{"compound": "amorphous SiO2 with 4.1 OH per nm²", "system": "reaction O-H* + Ir(MeCp)(chd) → O-Ir(MeCp)(chd·H)* (Ir(MeCp)(chd) = (1,3-cyclohexadiene)(methylcyclopentadienyl)iridium) at a full inhibitor layer of (dimethylamino)trimethylsilane (bound by SiMe3(NMe2) + H* → SiC3H9* + C2H7N; 2.8 per nm²), 1.45 nm² cell, gas at 10 Pa", "method": "transition-state theory on ωB97M-V//r2SCAN+rVV10", "remark": "not checked against measurements; from a constrained structure, not a true saddle; one patch of a glass that a learned potential made; the final products' energy is unknown; the slab has a lower form; with estimated vibrations", "log₁₀ of the net reaction rate per surface site (s⁻¹) at 150 °C, side reactions ignored": -61.4, "log₁₀ of the net reaction rate per surface site (s⁻¹) at 250 °C, side reactions ignored": -50.0, "log₁₀ of the net reaction rate per surface site (s⁻¹) at 350 °C, side reactions ignored": -42.2}
{"compound": "clean TiN (100) facet", "system": "tricarbonyl(trimethylenemethane)ruthenium adsorbed on a full inhibitor layer of diethyl sulfide (bound by Et2S → C2H5S* + C2H5*; 2.2 per nm²), A = 1.78 nm² per cell", "method": "transition-state theory on optB88-vdW//r2SCAN+rVV10", "remark": "not checked against measurements; with estimated vibrations", "Arrhenius activation energy of molecular desorption at 250 °C [eV]": 1.06, "log10 of the molecular desorption rate constant in s⁻¹ at 150 °C": 6.8, "log10 of the molecular desorption rate constant in s⁻¹ at 250 °C": 9.2, "log10 of the molecular desorption rate constant in s⁻¹ at 350 °C": 10.8}
{"compound": "clean W(110)", "system": "reaction HfCp2Me2 → Hf(C5H5)2Me* + Me* (HfCp2Me2 = bis(cyclopentadienyl)dimethylhafnium) at a full inhibitor layer of aniline (bound by aniline → C6H6N* + ½ H2; 2.7 per nm²), less one molecule per cell,, at a gas pressure of 10 Pa, in a 1.48 nm² simulation cell", "method": "transition-state theory on optB88-vdW//r2SCAN+rVV10", "remark": "not checked against measurements; a lower path may exist; with estimated vibrations", "Arrhenius activation energy for reaction from the adsorbed state (250 °C) [eV]": 0.83, "base-10 logarithm of the unimolecular rate constant from the adsorbed state in s⁻¹ at 250 °C": 2.0, "log10 of the back-reaction rate constant in s⁻¹ at 250 °C": 5.5, "log10 of the gross forward rate per site in s⁻¹ at 250 °C, not corrected for the reverse reaction": -1.7}
{"compound": "monoclinic HfO2(001) after amination to coverages of 3.8 nm⁻² bridging NH2 and 3.8 nm⁻² bridging OH", "system": "HfCl4 adsorbed, A = 1.06 nm² per cell", "method": "HSE06-D3(BJ)//r2SCAN+rVV10", "remark": "not checked against measurements; the slab has a lower form", "E_ads of the molecule (negative = bound) [eV]": -2.65}